Simulation summary

With PET-OMat-S (machine-learned potential), we obtain for ordered Hg₀.₁₂₅Cd₀.₁₂₅Zn₀.₇₅Se in No. 111 (remark: without LO-TO splitting) a top optical phonon of 216 cm⁻¹.

Calculations on Pd₇Sb in No. 225 with MACE-MPA-0 (machine-learned potential) (remark: without LO-TO splitting) yield a top optical phonon of 206 cm⁻¹.